Calculated properties

formula, system, theory, remark, anisotropic ¹⁸⁷Re hyperfine constant b (A∥ = a + 2b) [MHz]
rutile (titanium dioxide), "Re_{Ti}, charge 0, spin 3/2, about D2h symmetry, nucleus: Re with 6 O at 2.00 Å, part of the defect and with the most spin", DFT-HSE06, "transition-metal guests' couplings missed their lab check; the orbital term is left out, and may be large", -5.21